Within DFT (r2SCAN), Y2O2(CO3) (space group Ama2) is found to have a mean Bader basin volume V_Bader of Y of 12.4 Å³, a mean Bader basin volume V_Bader of C of 3.3 Å³ and a mean Bader basin volume V_Bader of O of 13.8 Å³. Within DFT (r2SCAN), Ba2Ir4In13 (space group Cmc21, orthorhombic) is found to have a mean Bader basin volume V_Bader of Ba of 27.7 Å³, a mean Bader basin volume V_Bader of Ir of 25.1 Å³ and a mean Bader basin volume V_Bader of In of 22.9 Å³. Sr2Ag4In3 (space group Cmce, orthorhombic) was studied in DFT (r2SCAN), where its mean Bader basin volume V_Bader of Sr equals 20.4 Å³, its mean Bader basin volume V_Bader of Ag equals 25.3 Å³ and its mean Bader basin volume V_Bader of In equals 26.1 Å³. CsAcCdTe3 (space group Cmcm, orthorhombic) was studied in r2SCAN+rVV10, where its mean Bader basin volume V_Bader of Cs equals 40.6 Å³, its mean Bader basin volume V_Bader of Cd equals 23.6 Å³, its mean Bader basin volume V_Bader of Ac equals 27.1 Å³ and its mean Bader basin volume V_Bader of Te equals 52.0 Å³. Within DFT (r2SCAN), ScGaO3 (space group P63/mmc, hexagonal) is found to have a mean Bader basin volume V_Bader of Sc of 8.4 Å³, a mean Bader basin volume V_Bader of Ga of 7.8 Å³ and a mean Bader basin volume V_Bader of O of 12.9 Å³. ScRh2Si (space group I4/mmm, tetragonal) was studied in DFT (r2SCAN), where its mean Bader basin volume V_Bader of Sc equals 9.0 Å³, its mean Bader basin volume V_Bader of Rh equals 17.4 Å³ and its mean Bader basin volume V_Bader of Si equals 13.5 Å³. Within DFT (r2SCAN), Nb2Be17 (space group R-3m, rhombohedral) is found to have a mean Bader basin volume V_Bader of Nb of 15.5 Å³ and a mean Bader basin volume V_Bader of Be of 4.1 Å³. La2Pt3AlGe4 (space group P-4m2) was studied in DFT (r2SCAN), where its mean Bader basin volume V_Bader of La equals 21.2 Å³, its mean Bader basin volume V_Bader of Pt equals 23.7 Å³, its mean Bader basin volume V_Bader of Al equals 9.8 Å³ and its mean Bader basin volume V_Bader of Ge equals 18.1 Å³. Within r2SCAN+rVV10, Cs3AgCa2Cl9 (space group P-3m1, trigonal) is found to have a mean Bader basin volume V_Bader of Cs of 38.0 Å³, a mean Bader basin volume V_Bader of Ag of 16.0 Å³, a mean Bader basin volume V_Bader of Ca of 12.6 Å³ and a mean Bader basin volume V_Bader of Cl of 32.2 Å³. Pt9ZnSn2 (space group P4/mmm, tetragonal) was studied in DFT (r2SCAN), where its mean Bader basin volume V_Bader of Pt equals 17.0 Å³, its mean Bader basin volume V_Bader of Zn equals 9.9 Å³ and its mean Bader basin volume V_Bader of Sn equals 13.4 Å³. RbAlBr6 (space group P1, triclinic) was studied in r2SCAN+rVV10, where its mean Bader basin volume V_Bader of Rb equals 29.4 Å³, its mean Bader basin volume V_Bader of Al equals 5.3 Å³ and its mean Bader basin volume V_Bader of Br equals 39.0 Å³. TaRh4Zn3 (space group P4/mmm, tetragonal) was studied in DFT (r2SCAN), where its mean Bader basin volume V_Bader of Ta equals 12.2 Å³, its mean Bader basin volume V_Bader of Rh equals 16.6 Å³ and its mean Bader basin volume V_Bader of Zn equals 10.8 Å³. Within DFT (r2SCAN), Nb2Pd2Pt (space group Immm, orthorhombic) is found to have a mean Bader basin volume V_Bader of Nb of 13.3 Å³, a mean Bader basin volume V_Bader of Pd of 16.3 Å³ and a mean Bader basin volume V_Bader of Pt of 19.9 Å³. Within r2SCAN+rVV10, CsGdSiS4 (space group P212121, orthorhombic) is found to have a mean Bader basin volume V_Bader of Cs of 38.1 Å³, a mean Bader basin volume V_Bader of Gd of 16.8 Å³, a mean Bader basin volume V_Bader of Si of 5.4 Å³ and a mean Bader basin volume V_Bader of S of 31.6 Å³. La2CoRh4P3 (space group P-4m2, tetragonal) was studied in DFT (r2SCAN), where its mean Bader basin volume V_Bader of La equals 19.4 Å³, its mean Bader basin volume V_Bader of Co equals 12.2 Å³, its mean Bader basin volume V_Bader of Rh equals 17.4 Å³ and its mean Bader basin volume V_Bader of P equals 16.2 Å³. Ca2Pd3Bi4 (space group I4/mmm, tetragonal) was studied in r2SCAN+rVV10, where its mean Bader basin volume V_Bader of Ca equals 15.2 Å³, its mean Bader basin volume V_Bader of Pd equals 23.3 Å³ and its mean Bader basin volume V_Bader of Bi equals 31.2 Å³.